Computed values

Calculations on monoclinic Ti8ON3 (C2/m) with r²SCAN yield a first-step mass gain due to Cu uptake of 9.6 %.

With r²SCAN, we obtain for monoclinic ZrSc8N6 (C2/m) a first-step mass gain due to Cu uptake of 4.0 %.

With r²SCAN, we obtain for hexagonal GaY4N3 (P6_3/mmc) a first-step mass gain due to Cu uptake of 13.6 %.